Computed values

formula; space group; system; theory; remark; result
hexagonal Pt5Sn; #189; -; optB86b-vdW; -; average DOS within approximately ±0.2 eV of the Fermi level 0.835 states/eV per atom
rhombohedral Ca2CuZn3; #166; -; DFT (PBEsol); -; "average DOS within approximately ±0.2 eV of the Fermi level 0.546 states/eV per atom; VRH shear modulus G 30.39 GPa; isotropic Young's modulus in the Voigt–Reuss–Hill (VRH) scheme 77.85 GPa; elastic stiffness constant C11 101.7 GPa; elastic stiffness constant C12 37.80 GPa; elastic stiffness constant C13 37.67 GPa"
rhombohedral Ge3SeS5; #146; on the lattice of Pt3SeS5; SCAN+rVV10; -; average DOS within approximately ±0.2 eV of the Fermi level 0.074 states/eV per atom
TaRu2Al; Fm-3m; on the lattice of TaCo2Al; DFT (PBEsol); -; average DOS within approximately ±0.2 eV of the Fermi level 0.061 states/eV per atom
Pt2AuAl; P4/mmm; on the lattice of Pt2CuAl; optPBE-vdW; -; average DOS within approximately ±0.2 eV of the Fermi level 0.193 states/eV per atom
rhombohedral In2B2P3Sb; #160; -; DFT (PBEsol); -; "average DOS within approximately ±0.2 eV of the Fermi level 0.037 states/eV per atom; VRH shear modulus G 43.07 GPa; isotropic Young's modulus in the Voigt–Reuss–Hill (VRH) scheme 110.1 GPa; elastic stiffness constant C11 131.9 GPa; elastic stiffness constant C12 50.65 GPa; elastic stiffness constant C13 45.48 GPa"
orthorhombic Ga4NP2Bi; #25; -; HISS+SOC; -; average DOS within approximately ±0.2 eV of the Fermi level 0.151 states/eV per atom
tetragonal PbCdSn2Sb4; #82; -; r2SCAN+rVV10; -; average DOS within approximately ±0.2 eV of the Fermi level 0.314 states/eV per atom
tetragonal VTaAl6; #123; -; vdW-DF-cx; doubtful: the average over energy may be far from the value at the Fermi level itself, and can even change the other way; average DOS within approximately ±0.2 eV of the Fermi level 0.183 states/eV per atom
monoclinic Sc4AlGa3; #8; at 20 GPa; DFT (PBEsol); -; average DOS within approximately ±0.2 eV of the Fermi level 1.082 states/eV per atom
tetragonal Pd5GeSi4; #123; on the lattice of Ru5GeSi4; DFT-LDA; doubtful; average DOS within approximately ±0.2 eV of the Fermi level 0.314 states/eV per atom
trigonal MoVS2Se2; #156; at 3 GPa; rVV10; -; "average DOS within approximately ±0.2 eV of the Fermi level 0.298 states/eV per atom; spin polarisation in the vicinity of the Fermi level -53.17 %; largest single-site spin moment (m_max) 0.728 Bohr magnetons"
MoAl2; Cmmm; -; r2SCAN-L; -; average DOS within approximately ±0.2 eV of the Fermi level 0.705 states/eV per atom
hexagonal MoAs; #187; -1% uniaxial strain along [0001]; HSE06 hybrid DFT; -; "average DOS within approximately ±0.2 eV of the Fermi level 0.335 states/eV per atom; avg. Fermi velocity v_F 6.904 10⁵ m/s"
orthorhombic WMo; #67; -; DFT-LDA; -; "average DOS within approximately ±0.2 eV of the Fermi level 0.570 states/eV per atom; avg. Fermi velocity v_F 7.106 10⁵ m/s"
tetragonal CdCo2P2; #139; +0.75% biaxial strain in the (100) plane; r2SCAN+SOC; -; "average DOS within approximately ±0.2 eV of the Fermi level 0.606 states/eV per atom; strain-induced change in total energy 1.139 meV/atom; average in-plane stress (tensile positive) 1.903 GPa"
tetragonal HfNi2Si3; #115; -; HISS; -; average DOS within approximately ±0.2 eV of the Fermi level 0.209 states/eV per atom
CaAg4P2; Cmmm; -; HSE06 hybrid DFT; -; average DOS within approximately ±0.2 eV of the Fermi level 0.191 states/eV per atom
tetragonal La4Ag2O; #139; on the lattice of La4Cu2O; DFT (PBEsol); -; average DOS within approximately ±0.2 eV of the Fermi level 0.676 states/eV per atom
orthorhombic Sn2GeSi; #25; -2.25% uniaxial strain along [010]; DFT (PBEsol); -; "average DOS within approximately ±0.2 eV of the Fermi level 0.077 states/eV per atom; strain-induced change in total energy 3.835 meV/atom; uniaxial stress (tension positive) -1.946 GPa"
tetragonal ThSiSe; #139; -; HSE06 hybrid DFT; -; average DOS within approximately ±0.2 eV of the Fermi level 0.075 states/eV per atom
TaPt2; Cmcm; -; r2SCAN+SOC; -; average DOS within approximately ±0.2 eV of the Fermi level 0.347 states/eV per atom
rhombohedral Gd2B; #166; -; HSE06 hybrid DFT; -; "average DOS within approximately ±0.2 eV of the Fermi level 0.468 states/eV per atom; spin polarisation in the vicinity of the Fermi level -13.81 %; VRH shear modulus G 19.12 GPa; isotropic Young's modulus in the Voigt–Reuss–Hill (VRH) scheme 50.04 GPa; elastic stiffness constant C11 73.33 GPa; elastic stiffness constant C12 48.19 GPa"
orthorhombic Sn2Pb2CGe3; #25; -; DFT (PBEsol); -; "average DOS within approximately ±0.2 eV of the Fermi level 0.206 states/eV per atom; VRH shear modulus G 24.59 GPa; isotropic Young's modulus in the Voigt–Reuss–Hill (VRH) scheme 64.25 GPa; Hill-averaged Poisson ratio 0.307; v_L (polycrystal) 3.568 km s⁻¹; shear sound speed (polycrystalline) 1.885 km s⁻¹"